First-principles data

(10-10) Sc3Cu4Si2 surface [P-62m], film 5.5 angstroms in thickness
functional: r2SCAN
calculated Eg: 0.0 eV

(110) Ir3CuAl4 surface [P4/mmm], film 6.3 angstroms in thickness
functional: HSE06
remark: doubtful: it includes the strain energy of another functional's geometry
E_surf: 2.0 J m-2